Computed values

| Formula | Space group | Case | Functional | Result |
|---|---|---|---|---|
| ordered BaGa3.5Al0.5 | P-4m2 | - | DFT-r2SCAN | Drude plasma frequency 3.59 eV; root-mean-square Fermi velocity 7.11 ×10⁵ m/s; bulk resistivity × electron mean free path 29.6 ×10⁻¹⁶ Ω m²; smallest principal plasma frequency 2.35 eV; maximum Drude plasma frequency 4.06 eV; ρ_0λ along the best axis 24.0 ×10⁻¹⁶ Ω m² |
| NiCrAsO6 | P4_2nm | - | r2SCAN+U | density of electronic states at ε_F 0.15 per eV per atom |
| LaHfN2 | R-3m | - | DFT-r2SCAN | mean atoms-in-molecules (AIM) basin volume for La 19.0 Å³; mean atoms-in-molecules (AIM) basin volume for Hf 11.1 Å³; mean atoms-in-molecules (AIM) basin volume for N 13.6 Å³ |
| Eu2CuS3 | Pnma | 151Eu nuclear gamma resonance (NGR) spectrum | DFT-r2SCAN | ⟨δ⟩ relative to EuF3 -7.7 mm/s |
| FrYbCuS3 | Cmcm | - | r2SCAN+rVV10 | net spin moment 0.00 μB/atom |
| Mg4Pt15Sn | P4/mmm | - | DFT-r2SCAN | ρλ along the worst axis 18.8 ×10⁻¹⁶ Ω m² |
| La2YFe9 | R-3m | - | DFT-r2SCAN | Drude plasma frequency 3.01 eV; root-mean-square Fermi velocity 2.74 ×10⁵ m/s; bulk resistivity × electron mean free path 17.4 ×10⁻¹⁶ Ω m²; smallest principal plasma frequency 2.87 eV; maximum Drude plasma frequency 3.07 eV; ρ_0λ along the best axis 16.4 ×10⁻¹⁶ Ω m² |
| LaY3Pd12 | P4/mmm | - | DFT-r2SCAN | nearest-neighbour Pd–Pd distance 2.89 Å; first-neighbor distance r(Y–Pd) 2.89 Å; first-neighbor distance r(La–Pd) 2.91 Å |